Simulation summary

[r2SCAN with spin–orbit coupling] PrCuO2 in R-3m, rhombohedral, electrons as charge carriers: S (300 K, doping 1e+18 cm⁻³) = -547 uV/K, S (300 K, doping 1e+19 cm⁻³) = -350 uV/K, S (300 K, doping 1e+20 cm⁻³) = -166 uV/K, S (300 K, doping 1e+21 cm⁻³) = -47 uV/K
[r2SCAN with spin–orbit coupling] WO2(SeO3) in Cc, monoclinic, holes: S (300 K, doping 1e+18 cm⁻³) = 665 uV/K, S (300 K, doping 1e+19 cm⁻³) = 467 uV/K, S (300 K, doping 1e+20 cm⁻³) = 270 uV/K, S (300 K, doping 1e+21 cm⁻³) = 92 uV/K
[r2SCAN with spin–orbit coupling] PbP7 in P21/c, monoclinic, electrons as charge carriers (remark: The undoped crystal's own electrons and holes change the coefficient by 10 μV/K or more up to 10¹⁹ per cm³ at 900 K, and the second set's often at heavier doping and lower temperature too. Those values hang on the gap, and on giving electrons and holes the same relaxation time. r2SCAN usually makes a gap too narrow. HSE06 gives these bands a gap of 1.21 eV): S (300 K, doping 1e+18 cm⁻³) = -548 uV/K, S (300 K, doping 1e+19 cm⁻³) = -352 uV/K, S (300 K, doping 1e+20 cm⁻³) = -175 uV/K, S (300 K, doping 1e+21 cm⁻³) = -46 uV/K
[r2SCAN with spin–orbit coupling] Ca3ZnO4 in P4/mmm, tetragonal, electrons as charge carriers: S (300 K, doping 1e+18 cm⁻³) = -380 uV/K, S (300 K, doping 1e+19 cm⁻³) = -192 uV/K, S (300 K, doping 1e+20 cm⁻³) = -59 uV/K
[HSE06 with spin–orbit coupling] Sr2CuZn2P3 in P63/mmc, hexagonal, electrons as charge carriers: S (300 K, doping 1e+18 cm⁻³) = -520 uV/K, S (300 K, doping 1e+19 cm⁻³) = -325 uV/K, S (300 K, doping 1e+20 cm⁻³) = -157 uV/K, S (300 K, doping 1e+21 cm⁻³) = -58 uV/K
[r2SCAN with spin–orbit coupling] K2GeSe3 in P-1, triclinic, holes: S (300 K, doping 1e+18 cm⁻³) = 699 uV/K, S (300 K, doping 1e+19 cm⁻³) = 501 uV/K, S (300 K, doping 1e+20 cm⁻³) = 304 uV/K, S (300 K, doping 1e+21 cm⁻³) = 121 uV/K
[r2SCAN with spin–orbit coupling] rock-salt CaO in Fm-3m, cubic, electrons as charge carriers: S (300 K, doping 1e+18 cm⁻³) = -531 uV/K, S (300 K, doping 1e+19 cm⁻³) = -334 uV/K, S (300 K, doping 1e+20 cm⁻³) = -152 uV/K, S (300 K, doping 1e+21 cm⁻³) = -40 uV/K
[HSE06 with spin–orbit coupling] Sr3GeO in Imma, orthorhombic, holes: S (300 K, doping 1e+18 cm⁻³) = 326 uV/K, S (300 K, doping 1e+19 cm⁻³) = 167 uV/K, S (300 K, doping 1e+20 cm⁻³) = 74 uV/K, S (300 K, doping 1e+21 cm⁻³) = 25 uV/K
[r2SCAN with spin–orbit coupling] Ba3SrCa2Te6 in C2/m, monoclinic, electrons as charge carriers: S (300 K, doping 1e+18 cm⁻³) = -487 uV/K, S (300 K, doping 1e+19 cm⁻³) = -292 uV/K, S (300 K, doping 1e+20 cm⁻³) = -120 uV/K, S (300 K, doping 1e+21 cm⁻³) = -29 uV/K
[HSE06 with spin–orbit coupling] Sr3MgPtO6 in R-3c, rhombohedral, holes (remark: The holes are so heavy that they may hop rather than move in bands, which the calculation assumes): S (300 K, doping 1e+18 cm⁻³) = 746 uV/K, S (300 K, doping 1e+19 cm⁻³) = 548 uV/K, S (300 K, doping 1e+20 cm⁻³) = 349 uV/K, S (300 K, doping 1e+21 cm⁻³) = 150 uV/K
[HSE06 with spin–orbit coupling] ZnC2O4N4H6 in Pc, monoclinic, electrons as charge carriers: S (300 K, doping 1e+18 cm⁻³) = -591 uV/K, S (300 K, doping 1e+19 cm⁻³) = -393 uV/K, S (300 K, doping 1e+20 cm⁻³) = -201 uV/K, S (300 K, doping 1e+21 cm⁻³) = -50 uV/K
[r2SCAN with spin–orbit coupling] chalcopyrite BeGeP2, electrons as charge carriers (remark: The undoped crystal's own electrons and holes change the coefficient by 10 μV/K or more up to 10¹⁸ per cm³ at 900 K, and the second set's often at heavier doping and lower temperature too. Those values hang on the gap, and on giving electrons and holes the same relaxation time. r2SCAN usually makes a gap too narrow. HSE06 gives these bands a gap of 1.58 eV): S (300 K, doping 1e+18 cm⁻³) = -430 uV/K, S (300 K, doping 1e+19 cm⁻³) = -240 uV/K, S (300 K, doping 1e+20 cm⁻³) = -94 uV/K, S (300 K, doping 1e+21 cm⁻³) = -37 uV/K
[r2SCAN with spin–orbit coupling] MgHgO2 in C2/c, monoclinic, electrons as charge carriers: S (300 K, doping 1e+18 cm⁻³) = -427 uV/K, S (300 K, doping 1e+19 cm⁻³) = -235 uV/K, S (300 K, doping 1e+20 cm⁻³) = -85 uV/K, S (300 K, doping 1e+21 cm⁻³) = -39 uV/K
[r2SCAN with spin–orbit coupling] SrS2 in I4/mcm, holes: S (300 K, doping 1e+18 cm⁻³) = 449 uV/K, S (300 K, doping 1e+19 cm⁻³) = 256 uV/K, S (300 K, doping 1e+20 cm⁻³) = 96 uV/K, S (300 K, doping 1e+21 cm⁻³) = 31 uV/K
[HSE06 with spin–orbit coupling] Rb3SiF7 in P4/mbm, tetragonal, electrons as charge carriers: S (300 K, doping 1e+18 cm⁻³) = -402 uV/K, S (300 K, doping 1e+19 cm⁻³) = -213 uV/K, S (300 K, doping 1e+20 cm⁻³) = -71 uV/K
[HSE06 with spin–orbit coupling] elpasolite Cs2NaScF6, electrons as charge carriers (remark: The electrons are so heavy that they may hop rather than move in bands, which the calculation assumes): S (300 K, doping 1e+18 cm⁻³) = -838 uV/K, S (300 K, doping 1e+19 cm⁻³) = -640 uV/K, S (300 K, doping 1e+20 cm⁻³) = -442 uV/K, S (300 K, doping 1e+21 cm⁻³) = -247 uV/K
[HSE06 with spin–orbit coupling] MgAs4 in P41212, tetragonal, holes: S (300 K, doping 1e+18 cm⁻³) = 588 uV/K, S (300 K, doping 1e+19 cm⁻³) = 393 uV/K, S (300 K, doping 1e+20 cm⁻³) = 221 uV/K, S (300 K, doping 1e+21 cm⁻³) = 79 uV/K
[HSE06 with spin–orbit coupling] AgCdGaTe3 in Cm, electrons: S (300 K, doping 1e+18 cm⁻³) = -199 uV/K, S (300 K, doping 1e+19 cm⁻³) = -70 uV/K, S (300 K, doping 1e+20 cm⁻³) = -61 uV/K
[r2SCAN with spin–orbit coupling] CsLi2(NH2)3 in Cmcm, orthorhombic, holes: S (300 K, doping 1e+18 cm⁻³) = 595 uV/K, S (300 K, doping 1e+19 cm⁻³) = 398 uV/K, S (300 K, doping 1e+20 cm⁻³) = 208 uV/K, S (300 K, doping 1e+21 cm⁻³) = 63 uV/K
[r2SCAN with spin–orbit coupling] Cu2ZnGeTe2S2 in C2, electrons (remark: The undoped crystal's own electrons and holes change the coefficient by 10 μV/K or more up to 10¹⁸ per cm³ at 600 K and up to 10¹⁹ at 900 K, and the second set's often at heavier doping and lower temperature too. Those values hang on the gap, and on giving electrons and holes the same relaxation time. r2SCAN usually makes a gap too narrow. HSE06 gives these bands a gap of 0.93 eV): S (300 K, doping 1e+18 cm⁻³) = -353 uV/K, S (300 K, doping 1e+19 cm⁻³) = -195 uV/K, S (300 K, doping 1e+20 cm⁻³) = -75 uV/K, S (300 K, doping 1e+21 cm⁻³) = -23 uV/K
[r2SCAN with spin–orbit coupling] Cd2ZnO3 in Imm2, holes (remark: The undoped crystal's own electrons and holes change the coefficient by 10 μV/K or more up to 10¹⁸ per cm³ at 300 K, up to 10²⁰ at 600 K and up to 10²⁰ at 900 K, and the second set's often at heavier doping and lower temperature too. Those values, of which some even have their sign reversed, hang on the gap, and on giving electrons and holes the same relaxation time. r2SCAN usually makes a gap too narrow. HSE06 gives these bands a gap of 1.25 eV): S (300 K, doping 1e+18 cm⁻³) = 427 uV/K, S (300 K, doping 1e+19 cm⁻³) = 451 uV/K, S (300 K, doping 1e+20 cm⁻³) = 269 uV/K, S (300 K, doping 1e+21 cm⁻³) = 113 uV/K
[r2SCAN with spin–orbit coupling] beta-quartz SiO2, electrons as charge carriers: S (300 K, doping 1e+18 cm⁻³) = -411 uV/K, S (300 K, doping 1e+19 cm⁻³) = -220 uV/K, S (300 K, doping 1e+20 cm⁻³) = -72 uV/K
[HSE06 with spin–orbit coupling] BaMg2Hf2O7 in I4/mmm, tetragonal, electrons as charge carriers: S (300 K, doping 1e+18 cm⁻³) = -522 uV/K, S (300 K, doping 1e+19 cm⁻³) = -325 uV/K, S (300 K, doping 1e+20 cm⁻³) = -143 uV/K, S (300 K, doping 1e+21 cm⁻³) = -36 uV/K
[HSE06 with spin–orbit coupling] YAgF4 in P4/mmm, tetragonal, holes (remark: The holes are so heavy that they may hop rather than move in bands, which the calculation assumes): S (300 K, doping 1e+18 cm⁻³) = 861 uV/K, S (300 K, doping 1e+19 cm⁻³) = 662 uV/K, S (300 K, doping 1e+20 cm⁻³) = 464 uV/K, S (300 K, doping 1e+21 cm⁻³) = 263 uV/K